Computed values

compound, symmetry, system, theory, remark, result, experiment
gamma''-NbNi3, I4/mmm, +1% uniaxial strain along [001], r2SCAN, -, mean transverse strain -0.332 %, -
Ca2Sr2SiGe, P-4m2, at 3 GPa, PBEsol+D3, -, volume 30.0 Å³/atom, -
Ca2Cu2BiSb, P-4m2, -, SevenNet-0 (machine-learned potential), -, bulk modulus 48 GPa, -
MnCo, Cmmm, -, MS-B86bl, not the ground state; doubtful, density of states within about 0.2 eV of the Fermi level 0.564 states/eV per atom; spin polarisation near the Fermi level 27.45 %; largest spin moment on one atom 2.789 μB, -
Ag2NiCuAl6, Amm2, -, r2SCAN, doubtful, density of states within about 0.2 eV of the Fermi level 0.235 states/eV per atom, -
BeHg3S4, R3m, -, PBEsol, -, volume 22.5 Å³/atom, -
In4CSeS, Imma, -, PBEsol, -, formation energy 0.24 eV/atom, -
YbPdAs, P-62m, at 2 GPa, LAK, 4f levels left out, computed band gap 0.00 eV, -
Sr2In6Sn, P-3m1, -, HSE06, -, formation energy -0.34 eV/atom, -
PbCd4Se5, I-4, -, WC, doubtful: it includes the strain energy of another functional's geometry, formation energy -0.49 eV/atom, -
BAl6As6Sb, R3m, -, r2SCAN, -, volume 22.5 Å³/atom, -
GeGaF5, C2/c, -, PBEsol, -, formation energy -2.37 eV/atom, -
HfCo2NiSi5, P3m1, -, r2SCAN, -, formation energy -0.44 eV/atom, -
Rb2AsSiH, P21/m, -, r2SCAN, -, bulk modulus 23 GPa, -
NiAg2Mn2O6, R3, at 6 GPa, AM05, -, computed band gap 0.70 eV, -
K2LiGaF6, Fm-3m, -, r2SCAN, doubtful, hole mass (harmonic mean over directions) 2.697 m_e, -
2H-AlP, -, -2.25% biaxial strain in the (0001) plane, PBEsol, -, lattice constant a 3.772 Å; lattice constant c 6.415 Å; density 2.435 g/cm³; mean distance to the nearest neighbour 2.334 Å; shortest distance from P to its first shell of neighbours 2.334 Å; longest distance from P to its first shell of neighbours 2.367 Å, "unstrained AlP (cubic, F-43m): density 2.4 g/cm³ (300 K)"
Ga3AlNAs3, P3m1, -, BLYP, -, density of states within about 0.2 eV of the Fermi level 0.092 states/eV per atom, -
Cs3NaS4, Immm, -, PBEsol+D3(BJ), -, computed smallest direct gap 1.564 eV, -
SrGe4Se4S, Immm, -, r2SCAN, doubtful, mean electron effective mass 0.13 m_e, -
NiAgCu2, P2/m, +1% biaxial strain in the (100) plane, SevenNet-0 (machine-learned potential), -, "energy relative to the unstrained cell 1.646 meV/atom; mean in-plane stress, positive in tension 1.940 GPa", -
MgTiO3, P4mm, -, rSCAN, doubtful, hole mass (harmonic mean over directions) 1.396 m_e, -
CdClI, P21/m, +2.4% uniaxial strain along [001], LDA, doubtful: it relaxed to a cell whose proportions differ from the given one's by over 8%, volume 27.7 Å³/atom, -
GaVO4, Cmcm, on the lattice of AlVO4, HSE06, -, mean distance to the nearest neighbour 1.731 Å; mean distance from the Ga site to its 6 nearest neighbours 1.957 Å, -